Computed values

HSE06 on r²SCAN geometries predicts that an O atom (bonded to 1 In and 3 Zn; 3.64 Å from the defect) at an O vacancy (charge +2; the missing O was bonded to 1 In, 1 Ga and 2 Zn; nearest metals Zn at 2.1 Å, In at 2.2 Å, Zn at 2.3 Å, Ga at 2.6 Å and Ga at 3.6 Å) in amorphous InGaZnO4 generated with a cooling rate of 3 K/ps (remark: such values missed their lab check; a learned potential made the glass; includes a lasting rearrangement of the glass; the sign means little, as η is near 1) has a ¹⁷O QCC (C_Q) of 2.48 MHz.
LAK on r²SCAN geometries gives an O atom (bonded to 3 In and 1 Zn; 2.79 Å from the defect) at interstitial H (charge -1; as H on metal; nearest metals In at 1.8 Å, In at 1.9 Å, Zn at 2.9 Å, In at 3.0 Å and Zn at 3.4 Å) in amorphous In-Zn oxide (In:Zn = 2:1) (remark: such values missed their lab check; a learned potential made the glass; usually not the lowest form at this charge) a ¹⁷O QCC (C_Q) of -2.72 MHz.
HSE06 on r²SCAN geometries predicts that an O atom (bonded to 1 In and 2 Ga at 1.83 to 2.16 Å) (the higher in coupling of 2 such) in amorphous In-Ga-Zn oxide (In:Ga:Zn = 1:4:1) (defect-free, quenched sample 1) (remark: such values missed their lab check; a learned potential made the glass) has a ¹⁷O QCC (C_Q) of 5.62 MHz.
HSE06 on r²SCAN geometries gives an O atom (bonded to 1 In and 2 Ga; 3.56 Å from the defect) at an O vacancy holding one H (charge -1; as H on metal; the missing O was bonded to 2 In and 1 Zn; nearest metals In at 2.0 Å, Zn at 2.3 Å, In at 2.5 Å, Ga at 2.8 Å and Ga at 3.4 Å) in amorphous 3:2:1 indium-gallium-zinc oxide (remark: such values missed their lab check; a learned potential made the glass; it may ionize in a larger cell; metals trap two of the electrons, and in HSE06 such forms are almost never as stable as charge +1) a ¹⁷O QCC (C_Q) of 5.77 MHz.
HSE06 on r²SCAN geometries gives an O atom (bonded to 1 Ga and 2 Zn at 1.79 to 1.94 Å) (the higher in coupling of 2 such) in amorphous 3:1:1 indium-gallium-zinc oxide (sample 4, generated by quenching, no defect introduced) (remark: such values missed their lab check; a learned potential made the glass; the sign means little, as η is near 1) a ¹⁷O QCC (C_Q) of 5.04 MHz.
r²SCAN gives an O atom (bonded to 2 In, 1 Ga and 1 Zn; 3.15 Å from the defect) at interstitial H (charge -1; as a hydroxyl; nearest metals Zn at 2.2 Å, In at 2.5 Å, In at 2.7 Å, Ga at 3.3 Å and Ga at 3.3 Å) in amorphous In-Ga-Zn oxide (In:Ga:Zn = 3:1:2) (remark: such values missed their lab check; a learned potential made the glass; the structure isn't a minimum in HSE06; it may ionize in a larger cell; metals trap two of the electrons, and in HSE06 such forms are almost never as stable as charge +1; includes a lasting rearrangement of the glass) a ¹⁷O QCC (C_Q) of -1.79 MHz and an asymmetry parameter of the nuclear quadrupole interaction of 0.38.
HSE06 on r²SCAN geometries gives an O atom (bonded to 2 In and 2 Zn; 3.01 Å from the defect) at interstitial H (charge -1; as a hydroxyl; nearest metals Zn at 2.4 Å, Ga at 2.5 Å, In at 2.6 Å, In at 2.7 Å and In at 2.8 Å) in amorphous 5:1:3 indium-gallium-zinc oxide (remark: such values missed their lab check; a learned potential made the glass; metals trap two of the electrons, and in HSE06 such forms are almost never as stable as charge +1) a ¹⁷O QCC (C_Q) of 1.76 MHz.
r²SCAN predicts that an O atom (bonded to 4 In; 3.50 Å from the defect) at interstitial H (charge -1; as a hydroxyl; nearest metals In at 2.6 Å, In at 2.7 Å, In at 3.0 Å, In at 3.1 Å and In at 3.2 Å) in amorphous In2O3 (remark: such values missed their lab check; a learned potential made the glass; it may ionize in a larger cell; metals trap two of the electrons, and in HSE06 such forms are almost never as stable as charge +1; includes a lasting rearrangement of the glass) has a ¹⁷O QCC (C_Q) of 1.29 MHz and an asymmetry parameter of the nuclear quadrupole interaction of 0.71.
HSE06 on r²SCAN geometries predicts that an O atom (bonded to 1 In and 2 Ga at 1.85 to 2.08 Å) in amorphous 4:2:3 indium-gallium-zinc oxide (sample 1, generated by quenching, no defect introduced) (remark: such values missed their lab check; a learned potential made the glass) has a ¹⁷O QCC (C_Q) of 5.84 MHz.
r²SCAN gives an O atom (bonded to 2 Ga and 2 Zn; to 2 Ga and 1 Zn without the defect; 3.46 Å from the defect) at interstitial H (charge -1; as H on metal; nearest metals Ga at 1.6 Å, Ga at 2.4 Å, Zn at 2.4 Å, Ga at 2.8 Å and Zn at 2.9 Å) in amorphous 1:3:2 indium-gallium-zinc oxide (remark: such values missed their lab check; a learned potential made the glass; usually not the lowest form at this charge; includes a lasting rearrangement of the glass) a ¹⁷O QCC (C_Q) of -3.44 MHz and an asymmetry parameter of the nuclear quadrupole interaction of 0.54.
r²SCAN predicts that an O atom (bonded to 3 In and 1 Ga; 2.48 Å from the defect) at an O vacancy holding two H (charge +2; as one H on metal and a hydroxyl; the missing O was bonded to 3 In; nearest metals In at 1.9 Å, In at 2.1 Å, In at 2.3 Å, In at 3.1 Å and Ga at 3.3 Å) in amorphous 2:1:1 indium-gallium-zinc oxide (remark: such values missed their lab check; a learned potential made the glass; the sign means little, as η is near 1) has a ¹⁷O QCC (C_Q) of 1.60 MHz and an asymmetry parameter of the nuclear quadrupole interaction of 0.97.
HSE06 on r²SCAN geometries predicts that an O atom (bonded to 1 Ga and 2 Zn; 3.40 Å from the defect) at interstitial H (charge +1; as a hydroxyl; nearest metals Zn at 2.4 Å, Zn at 2.6 Å, Zn at 2.6 Å, Zn at 2.6 Å and Zn at 2.7 Å) in amorphous ternary oxide containing gallium and zinc in a mole ratio of 1 to 5 (remark: such values missed their lab check; a learned potential made the glass) has a ¹⁷O QCC (C_Q) of -4.98 MHz.